Formula	Functional	Remark	Result
cubic SrO(100) on a cubic TiPtSn(110) substrate	r²SCAN+rVV10	-	interfacial work of separation 1.14 J/m2; closest atomic contact across the interface 1.83 angstrom; interface dipole Δ -3.23 eV
bilayer Co(OH)2	r²SCAN+rVV10	-	work of adhesion 0.626 J/m2; interfacial shear stiffness 76.7 GPa/nm; interlayer gap between outermost atomic planes 0.523 angstrom
P63/mmc BaNiO3(11-20) on Fm-3m KBr(100)	r²SCAN+rVV10	-	interfacial work of separation 0.637 J/m2; closest atomic contact across the interface 2.62 angstrom; interface dipole Δ 0.271 eV
cubic GaN(100) on a cubic perovskite RbCaF₃(100) substrate, lattice match 2	r²SCAN+rVV10	-	interfacial work of separation 1.99 J/m2; closest atomic contact across the interface 2.00 angstrom; interface dipole Δ 2.50 eV
monoclinic Ni₃Sn₄(100) on an orthorhombic Sc₂Se₃(001) substrate	r²SCAN+rVV10	this method failed a lab check: work of separation	interfacial work of separation 1.47 J/m2
rhombohedral Ni₃S₂(011̄2) on an orthorhombic KCuO₂(010) substrate, lattice match 3	r²SCAN+rVV10	this method failed a lab check: work of separation	interfacial work of separation 0.822 J/m2
rhombohedral Pt₃Te₄(0001) on a hexagonal V₂AlC(0001) substrate	r²SCAN+rVV10	-	interfacial work of separation 2.57 J/m2; closest atomic contact across the interface 2.53 angstrom; Φ(Pt₃Te₄) − Φ(V₂AlC) -0.170 eV
trigonal HfTe₂(0001) on a rhombohedral LaAlO₃(0001) substrate	r²SCAN+rVV10	this method failed a lab check: work of separation	interfacial work of separation 0.301 J/m2
tetragonal Si₃Ge(210) [diamond structure (310)] on a zircon-type ThSiO₄(110) substrate	r²SCAN+rVV10	-	interfacial work of separation 0.947 J/m2; closest atomic contact across the interface 1.74 angstrom; interface dipole Δ 0.692 eV
hexagonal SrIn₂P₂(0001) on a cubic InP(111)B substrate, lattice match 2	r²SCAN+rVV10	-	interfacial work of separation 1.77 J/m2; closest atomic contact across the interface 2.48 angstrom; interface dipole Δ -1.22 eV
Fm-3m Pb(110) on Pnma Ca2SiO4(100)	r²SCAN+rVV10	this method failed a lab check: work of separation	interfacial work of separation 0.756 J/m2
face-centered cubic Au(111) on a cubic MgTe₂(100) substrate	r²SCAN+rVV10	this method failed a lab check: work of separation	interfacial work of separation 0.906 J/m2